Simulation summary

We ran r²SCAN on Ru$_{2}$Ir$_{3}$ [C2/c] and found that its average volume per atom is 14 A^3/atom.
When Y$_{2}$Ni$_{21}$B$_{6}$ [Fm$\bar{3}$m] is calculated with r²SCAN, the average volume per atom is 10 A^3/atom.
We ran r²SCAN on Hf2Ta2Al3 [P6/mmm] and found that its average volume per atom is 18 A^3/atom.
When CaMgFe$_{2}$Ti$_{2}$(PO$_{4}$)$_{6}$ [R3] is calculated with r2SCAN+U, the average volume per atom is 12 A^3/atom.
When AgBiBr4 [P2/m] is calculated with r2SCAN+rVV10, the average volume per atom is 31 A^3/atom.
When Pd13Al2 [P-1] is calculated with r²SCAN, the average volume per atom is 15 A^3/atom.
When LiNbTeO$_{6}$ [R3] is calculated with r²SCAN, the average volume per atom is 11 A^3/atom.
We ran r²SCAN on UCo$_{4}$B [P6/mmm] and found that its average volume per atom is 12 A^3/atom.